Simulation summary

ZrSnO4 [I-4m2], (001) biaxial strain, ε = +0.8%
functional: DFT-PBEsol
mean atomic volume: 14.2 A^3/atom